Simulation summary

Formula & System & Functional & Remark & Result \\
\hline
single layer of NbOI$_2$-type NbOI$_2$ & at -2% strain along the metal-oxygen chain axis with the other axis held, relaxed from a polar start & r2SCAN+rVV10 & not checked against measurements; it has no polar well & lattice constant along the metal-oxygen chain axis 3.816 Å; lattice constant along the halogen-bridged axis 7.511 Å; height difference h between the uppermost and lowermost atomic planes 4.60 Å; metal dimerization (long minus short metal-metal distance across the halogen bridges) 1.284 Å; 2D stress along the metal-oxygen chain axis (positive if tensile) -3.44 N/m; 2D stress along the halogen-bridged axis (positive if tensile) -0.08 N/m \\
monolayer NbOBr$_2$ in the NbOI$_2$ structure & structural relaxation initialized in a polar state & LDA & not checked against measurements; it has no polar well & lattice constant along the metal-oxygen chain axis 3.814 Å; lattice constant along the halogen-bridged axis 6.903 Å; height difference h between the uppermost and lowermost atomic planes 4.15 Å; metal dimerization (long minus short metal-metal distance across the halogen bridges) 0.951 Å \\
monolayer NbOCl$_2$ in the NbOI$_2$ structure & ε$_{biaxial}$ = +2%, optimised from a polar initial guess & r2SCAN+rVV10 & not checked against measurements & lattice constant along the metal-oxygen chain axis 3.943 Å; lattice constant along the halogen-bridged axis 6.814 Å; height difference h between the uppermost and lowermost atomic planes 3.87 Å; metal dimerization (long minus short metal-metal distance across the halogen bridges) 0.877 Å; in-plane 2D electric polarization 195 pC/m; effective charge from the dipole moment per metal atom divided by its polar displacement 9.1 e \\